We ran DFT-HSE06 on the (100) surface of SiSn [Pmma] (12.4 Å film, hydrogen-capped) and found that its VBM depth below vacuum is 4.8 eV.
We ran PBE+D3(BJ) on a sheet of MgSn5O6 [Pmm2] (2 layers) (remark: doubtful) and found that its VBM depth below vacuum is 3.9 eV.
We ran DFT-HSE06 on the (010) surface of InAl4P3As2 [Cm] (4.0 Å film) and found that its VBM depth below vacuum is 6.2 eV.
We ran LAK on a Si substitutional in a sheet of C (+3.2% in-plane biaxial strain, 1 in 32 substituted) and found that its VBM depth below vacuum is 4.4 eV.
We ran HSE06@PBE on CsKBr₂(112̄0) [No. 166] (9.9 Å thick film) and found that its VBM depth below vacuum is 6.3 eV.
We ran DFT-r2SCAN on CdScInO₄(112̄0) [No. 160] (5.2 Å thick film) and found that its VBM depth below vacuum is 5.5 eV.
When SnGe₂N₄(010) [No. 11] (6.4 Å thick film) is calculated with PBE0@PBE, the VBM depth below vacuum is 7.2 eV.
When corundum-type Lu₂S₃(0001) (9.0 Å thick film) is calculated with DFT-PBEsol, the VBM depth below vacuum is 7.0 eV.